{"formula": "Be1 Cu2 Ge1 Te4", "sg": "I-4, tetragonal", "case": "(102) facet", "xc": "r2SCAN+rVV10", "remark": "may be polar", "surface formation energy [J m⁻²]": 0.6}